Calculated properties

Calculations on rhombohedral ScHfN₂ (space group R-3m, no. 166) with PBEsol yield a formation energy of -2.06 eV/atom.
Calculations on tetragonal LaRh₂Si₂ (space group I4/mmm, no. 139) with r2SCAN yield a line resistivity at 8 nm linewidth and 300 K (square cross-section, r2SCAN) of 23.9 μΩ·cm.
With r2SCAN, we obtain for rhombohedral ordered K₂.₅Li₂.₅Sb (space group R-3m, no. 166) a theoretical density of 1.63 g/cm³, a formation energy with respect to competing phases of 38 meV atom⁻¹, an atomization energy per atom of 1.88 eV/atom and a total density of states (TDOS) at EF of 0.31 per eV per atom.
Calculations on double perovskite La₂MgPtO₆ with r2SCAN yield a r2SCAN coherence fraction κC/(κP + κC) at 300 K of 7 %, a mean phonon Γ/ω (r2SCAN, 300 K) of 2.2 %, a LTC in the direction of easiest heat flow at 300 K from the phonon Boltzmann equation at the r2SCAN level of 5.54 W/(m K), a Λ at κ_cum/κL = 0.5 (r2SCAN phonon BTE, 300 K) of 57.5 nm, an isotope-pure κph at T = 300 K, averaged over directions (BTE, r2SCAN) of 5.04 W/(m K) and a four-phonon scattering fraction for heat-carrying modes at 300 K from the Boltzmann transport equation with r2SCAN of 5 %.